Task: estimate the r²SCAN result for WMoRhAl9 (P312).
Answer: cell volume per atom 14.9 Å³ per atom

Q: What does vdW-DF-cx give for ZrCuPdAu (Pmmm)?
A: The cell volume per atom is 16.3 Å³ per atom.